Crystal & Symmetry & Case & Method & Remark & Result \\
\hline
zinc-blende AlAs & F-43m & Te on As's site next to a vacancy of Al, charge -2 & r2SCAN & such values missed their lab check, which had only other elements; one k-point can split like atoms by about 0.3 eV & initial-state Al 2p binding-energy shift from the perfect crystal (mean over 3 atoms 3.2 Å from the defect's centre) -0.38 eV; initial-state Al 2p binding-energy shift from the perfect crystal (mean over 6 atoms 4.1 Å from the defect's centre) -0.78 eV; initial-state Al 2p binding-energy shift from the perfect crystal (mean over 3 atoms 4.9 Å from the defect's centre) -0.81 eV \\
α-aluminum oxide & R-3c & Zr$_\text{Al}$–Ca$_\text{Al}$ pair, charge state 0 & r2SCAN & such values missed their lab check, which had only other elements & initial-state Al 2p binding-energy shift from the perfect crystal (mean over 2 atoms 2.9 Å from the defect's centre) -0.10 eV; initial-state Al 2p binding-energy shift from the perfect crystal (mean over 3 atoms 3.0 Å from the defect's centre) 0.07 eV \\
wurtzite aluminum nitride & - & Pd$_\text{Al}$, charge state -3 & r2SCAN & such values missed their lab check, which had only other elements & initial-state Al 2p binding-energy shift from the perfect crystal (one atom 2.6 Å from the defect's centre) -1.50 eV; initial-state Al 2p binding-energy shift from the perfect crystal (mean over 2 atoms 2.9 Å from the defect's centre, the lower in value of 2 sorts there) -1.64 eV; initial-state Al 2p binding-energy shift from the perfect crystal (mean over 2 atoms 2.9 Å from the defect's centre, the higher in value of 2 sorts there) -1.45 eV; initial-state Al 2p binding-energy shift from the perfect crystal (mean over 2 atoms 3.1 Å from the defect's centre) -1.61 eV; initial-state Al 2p binding-energy shift from the perfect crystal (mean over 3 atoms 3.3 Å from the defect's centre) -1.60 eV \\